First-principles data

InGaZnO₄ in P2/m, #10, iron substitutional on gallium (Fe_Ga), Ga and Zn ordered in rows, charge 0, spin 5/2, about Cs symmetry, nucleus: O with 1 Ga at 1.88 Å, 1 Fe at 1.92 Å and 1 Zn at 1.99 Å, 1.92 Å from the atom with the most spin, mean of 2 alike
functional: PBEsol on HSE06 geometries
¹⁷O A_iso: -12.0 MHz
uniaxial hyperfine constant b of the oxygen-17 nucleus (A∥ = a + 2b): -1.93 MHz
¹⁷O CQ: 3.81 MHz
∫(ρ↑ − ρ↓) dV over the atom's Voronoi cell: 0.184 electrons

amorphous SiO2 with 4.1 OH per nm², reaction O-H* + O-Hf(NEtMe)3* → (O)2Hf(NEtMe)2* + HNEtMe (later ligand exchange; following O-H* + Hf(NEtMe)4 → O-Hf(NEtMe)3* + HNEtMe; the grafted Hf is bonded to one O of the surface), 1.45 nm² cell
functional: r2SCAN+rVV10
remark: one patch of a glass that a learned potential made
change in activation barrier due to zero-point energy: -0.10 eV